4H-SiC in P63mc, Ti on Si's site next to a vacancy of Si, 4H polytype, charge -3, spin 1/2, on the hexagonal site of Si and the quasi-cubic site of Si, about C1 symmetry, nucleus: C with 3 Si at 1.80 to 1.82 Å, 3.37 Å from the atom with the most spin by hybrid DFT (HSE06) -> net spin on the atom (in its Voronoi cell) 0.057 electrons, net s spin on the atom (in its PAW sphere) 0.003 electrons, net p spin on the atom (in its PAW sphere) 0.031 electrons
β-Si3N4(0001) with 6.0 NH2 and 6.0 NH per nm², band of the Si-N stretch of NH2 bonded to Si (mixed with the motion of the slab's own bonds; one mode per cell) at the reacting site before the step N-MoF5* + N2H4 → N-MoF4(NHNH2)* + HF (earlier: MoF6 binds at N-H and loses F as HF; one surface proton had also moved), 1.5 nm² cell by DFT (PBEsol) (remark: not checked against measurements; less sure, as it couples to atoms that were held; rough, from few k-points) -> infrared intensity (per cell, summed over both in-plane directions) 18 km/mol
HfO2 in Pca21, C on O's site, charge +3, spin 1/2, on the O site with 4 Hf at a mean 2.18 Å, about C1 symmetry by hybrid DFT (HSE06) (remark: the electron may be partly the host's own) -> net spin on all the C atoms 0.58 electrons, net spin on all the Hf atoms 0.15 electrons, net spin on all the O atoms 0.27 electrons
F dopant at the O site of amorphous In-Zn-O with cation ratio In:Zn = 1:5, charge +1, as a fluoride ion, with F bonded to Zn at 2.02 Å, Zn at 2.02 Å, Zn at 2.26 Å, Zn at 2.27 Å by DFT (r2SCAN) (remark: a learned potential made the glass) -> highest harmonic wavenumber of the defect's atoms, with the host held 360 cm-1, Bader charge of that F -0.80 e
gaseous MoCl(CO)4, name: tetracarbonylchloromolybdenum by ωB97M-V without VV10//ωB97X-D3(BJ) -> dipole moment 2.07 D
a layer of atomic H on the Cu(111) surface, 9.9 H atoms/nm² by RPBE on rescaled rev-vdW-DF2 geometries (remark: the same calculation in rev-vdW-DF2 missed its lab check on pure metals) -> mean adsorption energy per H atom (H taken from gaseous ½ H2, negative if exothermic) -0.06 eV
In-Ga-Zn oxide (amorphous, 2:3:1 metal atomic ratio), O atom (neighbours Zn at 1.96 Å (which has 4 O), Zn at 2.02 Å (4 O), In at 2.15 Å (5 O), In at 2.20 Å (5 O)), sample 1, generated by quenching, no defect introduced by HSE06 ΔSCF on r2SCAN geometries (remark: not checked against measurements; a learned potential made the glass) -> core-level O 1s binding-energy shift (relative to its element's mean in the defect-free film) 0.09 eV
regular Si-O bond near the interface of SiO2 on the polar faces of 4H-SiC, 0.1 Å into the amorphous SiO2 from interface 1, the Si face, (0001), of 4H-SiC against SiO2, total charge 0, reaction: Si-O + H2 → Si-H + H-O by HISS (remark: one path at one site in one model; the reactants have a lower arrangement; not checked against measurements) -> energy of the initial state relative to the neutral site alone and H2 in the gas 1.23 eV
Ru at the Σ7 (321)[-111] symmetric tilt grain boundary in bcc Mo, substituting for Mo 2.3 Å from the boundary plane, one solute atom per 0.93 nm² by DFT (r2SCAN) (remark: this method missed its lab check) -> segregation energy from a substitutional site in bulk Mo (negative if bound) -0.21 eV
monoclinic InGaZnO4 in P2/m, N atom occupying an O lattice site complexed with a Si atom occupying a Ga lattice site (N_O–Si_Ga), Ga/Zn row ordering, +1 charge state, spin-1/2, at the oxygen site with 2 Ga and 2 Zn neighbors at 2.03 Å on average, near-C1 symmetry by r2SCAN on HSE06 geometries -> net spin on all the Ga atoms -0.01 electrons, net spin on all the In atoms 0.00 electrons, net spin on all the N atoms 0.79 electrons, net spin on all the O atoms 0.20 electrons, net spin on all the Si atoms -0.01 electrons, net spin on all the Zn atoms 0.02 electrons
In-Ga-O in the amorphous phase (In:Ga at. ratio 1:1), O atom (bonded to 2 In and 2 Ga; to 1 In and 2 Ga without the defect; 3.62 Å from the defect) at an O vacancy (charge +2; the missing O was bonded to 2 In and 1 Ga; nearest metals In at 2.1 Å, Ga at 2.5 Å, In at 2.6 Å, In at 3.2 Å and In at 3.3 Å) by HSE06 on r2SCAN geometries (remark: such values missed their lab check; a learned potential made the glass; includes a lasting rearrangement of the glass; the sign means little, as η is near 1) -> quadrupole coupling C_Q of ¹⁷O 2.24 MHz
Si dangling bond (backed by two Ge and one O) with added S near the interface of HfO2/SiO2 on Si0.75Ge0.25(001) strained to Si, Si0.75Ge0.25 side of interface 4, the lower (001) face of Si0.75Ge0.25 against SiO2, 0.4 Å in by hybrid DFT (HSE06) (remark: one site in one model; the site was built around H, so may be tight; a lower structure may be missing; not checked against measurements) -> binding energy (positive if bound) relative to a free S atom (charge 0 before and after) 3.97 eV, binding energy (positive if bound) relative to a free S atom (charge -1 before and after) 4.65 eV, binding energy (positive if bound) relative to a free S atom (Fermi level at the VBM of Si0.75Ge0.25) 3.97 eV, binding energy (positive if bound) relative to a free S atom (Fermi level at mid-gap of Si0.75Ge0.25) 4.41 eV, binding energy (positive if bound) relative to a free S atom (Fermi level at the CBM of Si0.75Ge0.25) 4.65 eV
adatom of H on free-standing monolayer WS2 (2H) under 4% biaxial tension by rev-vdW-DF2 -> most stable charge with Fermi level in mid gap 1 e
Ge–H bond oxidation by peracetic acid (PAA) in water for the GeH2(SiH3)-H cluster model of SiGe, single-step oxidation in 1 M etchant, 3 extra water molecules treated explicitly by ωB97M-V/SMD//B3LYP-D4 (remark: this method missed its lab check; the change with temperature is unreliable; B3LYP-D4 and ωB97M-V disagree, so the saddle may be misplaced; probably too high, as this functional overestimates saddles with a long O-O bond; ωB97M-V's barriers for Ge and SiGe are far above those from measured etch rates) -> Gibbs energy barrier at 80 °C (largest rise from the reactants or any minimum reached first) 142.4 kJ/mol, log10 of the Eyring rate per bond in s⁻¹ (80 °C, 1 mol/L of etchant) -8.2
Ru(0001) slab with an ordered (2×2) overlayer of O adatoms in threefold hcp positions (¼ monolayer), intact adsorbed HfCp2Me2, surface concentration Γ = 0.99 nm⁻² by r2SCAN on r2SCAN+rVV10 geometries (remark: at best metastable, as a reacted form is lower) -> work function with the adsorbate 3.42 eV
pseudomorphic Mg on Hf(0001), 2 monolayers by r2SCAN+rVV10 (remark: the slab's magnetism may be an artefact) -> work function 4.15 eV, shortest distance from the first layer to substrate Hf 3.22 Å, magnitude of the top layer's Hirshfeld spin moment per atom 0.00 μB